Computed values

Pt(111)/w-Al0.67Sc0.33N(0001)/Pt(111) capacitor in short circuit, 8 cation planes thick, ordered alloy with zigzag chains of the rarer cation, fcc Pt strained to fit the film, abrupt single-domain model, polarized from bottom to top, with one N moved from the film's outermost layer into the electrode at the top interface, one per 55 Å², neutral cell by spin-polarized r2SCAN+rVV10 on geometries relaxed without spin (remark: not checked against measurements) => energy to remove that N from the film and insert it into the electrode 3.11 eV